First-principles data

Calculations on YbRhIn₂ (Cmcm, orthorhombic) with DFT-r2SCAN yield an average volume per atom of 21.7 Å^3/atom.
Calculations on electron carriers in Mg₂HgSe₃ (Cc, monoclinic) with r2SCAN + spin-orbit coupling yield an absolute Seebeck coefficient S(T = 900 K) at doping level N = 1e+18 cm⁻³ of -428 μV K⁻¹, an absolute Seebeck coefficient S(T = 900 K) at doping level N = 1e+19 cm⁻³ of -237 μV K⁻¹ and an absolute Seebeck coefficient S(T = 900 K) at doping level N = 1e+20 cm⁻³ of -89 μV K⁻¹.
Calculations on alpha-quartz silica (P3₂21, trigonal) with DFT-r2SCAN yield a powder SHG coefficient of 0.24 pm/V, a max. d_SHG (all polarizations parallel) of 0.34 pm/V and a Miller's rule coefficient Δ of 0.090 pm/V.
With r2SCAN+U, we obtain for CoMnSeO6 (C2/c) (at 300 K) a median group speed of heat-carrying modes in the direction of best heat conduction of 3.3 km s⁻¹ and a median relaxation time of heat-carrying phonons along the highest-κ direction of 9.6 ps.
Calculations on Rb3InS3 (C2/m) with r2SCAN+rVV10 and r2SCAN yield an electron Fröhlich coupling constant of 2.22, a polaronic binding energy of a conduction electron of 54 meV, an electron polaron mass of 0.53 m_0 and a mean longitudinal optical phonon energy of 23 meV.
Calculations on Nb3B3C (Cmcm) with DFT-r2SCAN yield an a-axis resistivity at 300 K of 24 μΩ·cm, a b-axis resistivity at 300 K of 55 μΩ·cm and a c-axis resistivity at 300 K of 23 μΩ·cm.
With DFT-r2SCAN, we obtain for Sb₂O(SO₄)₂ (P4₁2₁2, tetragonal) a calculated band gap of 4.78 eV.
Calculations on the Rh 3d core level of ZrRh₃B (Pm3̄m, cubic) (reference: rhodium, in space group 225) with DFT-r2SCAN yield an EB referred to the Fermi level of 307.56 eV, a shift in binding energy of 0.36 eV, an initial-state component of the XPS chemical shift of 0.04 eV and a screening correction to the initial-state core-level shift of 0.32 eV.